Calculations on a vacancy of Ge in free-standing monolayer GeSe (puckered) with rev-vdW-DF2 (remark: not checked against measurements) yield a formation energy when neutral (from diamond-structure Ge) of 0.97 eV, a formation energy at q = 0 under germanium-rich conditions of 0.97 eV and a formation energy at q = 0 under selenium-rich conditions of 0.68 eV. Calculations on one impact of a neutral 5 eV H atom on Br/Si(100)-(2×1) (two Br per dimer, one on each atom) (incident along the normal, aimed at a point 0.1 Å from the highest Si atom, on a line that passes 0.77 Å from Br 2.1 Å above the top and 0.10 Å from Si at the top, slab at 0 K) with r2SCAN molecular dynamics (remark: the total energy wasn't well conserved; one trajectory, not a mean) yield a maximum recoil energy Er,max of Si slab atoms of 0.34 eV and a maximum recoil energy Er,max of Br slab atoms of 0.17 eV. With r2SCAN + Landauer transport, we obtain for Cu at the Σ5 symmetric tilt GB in bcc Mo with boundary plane (210) and tilt axis [001] (Mo-site substitution, solute areal density 1.13 nm⁻²) (remark: this method missed its lab check on pure metals' clean boundaries; may not be converged) an increase in resistance-area product over the clean boundary of -0.028 fΩ m², an ASR (area-specific resistance) of 0.918 fΩ m², a R̄ of 52.7 % and an area-normalised Landauer conductance, G/A of 0.5736 ×10¹⁵ S/m². Calculations on a Xe atom (bonded to Ni of the surface) of reacted XeF2 (split into Xe (on Ni) and 2 × F (on Si)) on bare NiSi(010), in the setting Pnma, whose b is the shortest axis (coverage 0.89 per nm²) with r2SCAN on r2SCAN+rVV10 geometries (remark: the thin slab distorts; the surface is metastable, as it has a lower form; other products may be lower) yield a Xe Bader charge (ground state) of 0.06 e, a net Bader charge of the core-ionized xenon atom, core-hole charge included of 0.83 e and a Bader electron gain ΔN of the adsorbate in response to core ionization (overestimates the transferred charge) of 0.27. With DFT-r2SCAN, we obtain for an O atom (neighbours Ga at 1.88 Å (which has 4 O), Zn at 1.98 Å (4 O), Zn at 2.10 Å (4 O), In at 2.25 Å (5 O)) in a-In–Ga–Zn–O with cation ratio In:Ga:Zn = 1:3:6 (quenched structure 2, no defects) (remark: not checked against measurements; a learned potential made the glass) an initial-state O 1s binding energy relative to the average for oxygen in the defect-free film of 0.56 eV. Calculations on the short-circuited Rh/KNbO3/Rh heterostructure (tetragonal P4mm film, all layers (001)-oriented) (17 cation planes thick, ending in KO, fcc Rh strained to fit the film, abrupt single-domain model) with r2SCAN+rVV10 (remark: not checked against measurements) yield an electrode ε2 (lower principal value, matched to film, tensile +) of 4.6 % and a maximum in-plane principal strain applied to the electrode to match the film (positive for tension) of 4.6 %. Calculations on the gas-phase dissociation AlF3(py) → AlF3 + pyridine (py: pyridine) with PBE0-D3(BJ)//ωB97X-D3(BJ) (remark: not checked against measurements) yield a bond dissociation energy at 0 K of 1.85 eV. Calculations on electron-impact ion-pair formation from gas-phase BiOCl giving BiO⁺ and Cl⁻ with PBE0-D3(BJ)//ωB97X-D3(BJ) (remark: not checked against measurements) yield a thermodynamic energy threshold E_thr at 0 K of 7.67 eV. With r2SCAN+rVV10, we obtain for a ferroelectric Pca2_1 Hf0.5Zr0.5O2(001) film sandwiched between W(110) electrodes under short-circuit conditions (8 cation planes thick, ordered alloy, bcc W strained to fit the film, abrupt single-domain model, polarization counted from cubic fluorite, with 1/2 O removed and 1/2 F added for each outermost cation at its top interface, polarized away from the top interface) (remark: the same calculation in HSE06 missed its lab check) an EC − EF at the interface that the polarisation points away from of 1.40 eV, an electron injection barrier at the electrode to which the polarization points of 1.89 eV, a hole barrier Φh at the interface with negative bound polarization charge of 3.22 eV and a Schottky barrier for holes ΦBp (P toward the contact) of 2.72 eV. Calculations on the gas-phase dissociative electron attachment e⁻ + AsOCl → AsCl + O⁻ with r2SCAN-D4//ωB97X-D3(BJ) (remark: not checked against measurements) yield a thermodynamic energy threshold E_thr at 0 K of 3.72 eV. Calculations on the ε-TaN(10-11) surface reaction TaF2(ad) + H(ad) → TaF(ad) + HF(ad) (N termination) with harmonic transition-state theory on rev-vdW-DF2 (remark: this method missed its lab check on barriers; freeing the products takes more than this barrier; only an estimate, as no saddle converged; a reactant or product has no intact minimum) yield a log10 k_fwd (s⁻¹ per site, unit coverages) at 200 °C of -16.7, a log10 k_fwd (s⁻¹ per site, unit coverages) at 300 °C of -11.4 and a log10 k_fwd (s⁻¹ per site, unit coverages) at 400 °C of -7.6. With RPBE ΔSCF on r2SCAN+rVV10 geometries, we obtain for a C atom (bonded to 3 H and N; one of 8 alike) of intact adsorbed Sn(NMe2)4 on clean CoSi2(111) with the surface stacking sequence Si/Co/Si (surface concentration Γ = 0.91 nm⁻²) (remark: not checked against measurements; partly dissociated, with a bond stretched by over 18%; at best metastable, as a reacted form is lower) a Fermi-referenced carbon 1s binding energy plus the adsorbate-free surface's work function, minus the 1s binding energy of carbon bonded to 3 H and N in gaseous Sn(NMe2)4 of -0.49 eV. Calculations on an In atom (bonded to 5 O; 3.16 Å from the defect) at interstitial H (charge -1; as a hydroxyl; nearest metals Ga at 2.4 Å, In at 2.6 Å, In at 2.7 Å, In at 3.2 Å and In at 3.2 Å) in a-In–Ga–Zn–O with cation ratio In:Ga:Zn = 2:2:1 with HSE06 on r2SCAN geometries (remark: such values missed their lab check, which had only other elements; a learned potential made the glass; metals trap two of the electrons, and in HSE06 such forms are almost never as stable as charge +1; includes a lasting rearrangement of the glass; the sign means little, as η is near 1) yield a QCC C_Q for In-115 of 103 MHz. With PBE0-D3(BJ)//ωB97X-D3(BJ), we obtain for the gas-phase dissociative electron attachment e⁻ + Co(CO)(NO)(PF3) → Co(NO)(PF3)⁻ + CO (remark: not checked against measurements) a thermodynamic energy threshold E_thr at 0 K of -0.01 eV. Calculations on an O vacancy near the interface of orthorhombic Hf0.5Zr0.5O2(100) on amorphous SiO2 (1.8 Å into the orthorhombic Hf0.5Zr0.5O2 from interface 1, total charge 0, reaction: the O vacancy + H2 → 2 H on its cations) with r2SCAN + harmonic transition-state theory (remark: one path at one site in one model; only H's modes are counted; no tunnelling; not checked against measurements) yield a kH/kD for the forward reaction at 125 °C of 2.4, a kH/kD for the forward reaction at 400 °C of 2.2, a reverse H/D kinetic isotope effect at 125 °C of 1.3 and a reverse H/D kinetic isotope effect at 400 °C of 1.3. Calculations on the etch step (*N)3SiF + HF(g) → (*N)2SiF2 + *NH (HF breaking the Si-N back bond) on a-Si3N4 with coverages of 4.3 nm⁻² for F and 4.3 nm⁻² for NH (attack on the 1.80 Å bond of the Si with pre-reaction bonds to F (1.58 Å) and N (1.73, 1.77, 1.80 Å), in a cell of 1.16 nm²) with transition-state theory on RPBE//r2SCAN+rVV10 (remark: r2SCAN+rVV10 missed its lab check on barriers; its edge-sharing tetrahedra may be unusually reactive; one patch of a glass that a learned potential made; one site of one small amorphous model; the surface is metastable, as it has a lower form) yield a log10 of the rate of passage through the TS in s⁻¹ per free site from the gas-phase reactant at 1 Torr and 25 °C of -14.0, a log10 of the rate of passage through the TS in s⁻¹ per free site from the gas-phase reactant at 1 Torr and 250 °C of -7.0, a log10 of the rate of passage through the TS in s⁻¹ per free site from the gas-phase reactant at 1 Torr and 600 °C of -3.2, a decadic logarithm of the barrier-crossing rate constant in s⁻¹ from the adsorbed state at 25 °C of -7.9 and a decadic logarithm of the barrier-crossing rate constant in s⁻¹ from the adsorbed state at 250 °C of 0.5.